Computed values

* BaNi2PtO6 (space group No. 149): r2SCAN density 6.31 g/cm³, energy above competing phases 12 meV/atom, cohesive energy 4.81 eV/atom
* InAsF6 (space group No. 166): r2SCAN density 4.07 g/cm³, energy above competing phases 282 meV/atom, cohesive energy 3.57 eV/atom